Simulation summary

## Al7BN8 in Cm, tungsten in an interstitial position (W_{i}), chemically ordered alloy
r²SCAN results
remark: this charge state isn't settled
Q_Bader(W), q = +6: 2.55 e
Q_Bader(W), q = +5: 2.22 e
Q_Bader(W), q = +2: 1.92 e
Q_Bader(W), q = +1: 1.65 e
Q_Bader(W), q = 0: 1.35 e
Q_Bader(W), q = -1: 1.26 e

## ordered ZnSe0.25S0.75 in P-43m, tungsten-for-zinc substitution (W_{Zn}), chemically ordered alloy
r²SCAN results
remark: this charge state isn't settled
Q_Bader(W), q = +1: 1.36 e
Q_Bader(W), q = -1: 1.02 e